First-principles data

| compound | system | theory | remark | principal ⁷⁹Br hyperfine value (smallest in size) [MHz] | principal ⁷⁹Br hyperfine value (middle in size) [MHz] | principal ⁷⁹Br hyperfine value (largest in size) [MHz] |
|---|---|---|---|---|---|---|
| β-gallium sesquioxide | Br_O, charge +2, spin 1/2, on the O site with 3 Ga at a mean 1.91 Å, about C1 symmetry, nucleus: Br with 3 Ga at 2.48 to 2.64 Å and 2 O at 2.51 to 2.81 Å, part of the defect, 2.51 Å from the atom with the most spin | HSE06 | this charge is never the stable one; the isotropic part lacks core polarization | 106 | 110 | 841 |